DFT results

* AlF5Tl2 (P4/mmm, No. 123), gap: HSE06, wavelength: 589, thickness: 500: r2SCAN with spin-orbit coupling, by independent particles and with the shift to HSE06's gap, where absorption reaches 1 per μm (remark: by direct transitions alone, 0.08 eV above the indirect gap) absorption onset (α = 1 μm⁻¹) with SOC 4.76 eV
* 2H-MoTe2 (P63/mmc), gap: HSE06, wavelength: 589, thickness: 500: r2SCAN with spin-orbit coupling, by independent particles and with the shift to HSE06's gap, where absorption reaches 1 per μm (remark: by direct transitions alone, 0.26 eV above the indirect gap) absorption onset (α = 1 μm⁻¹) with SOC 1.37 eV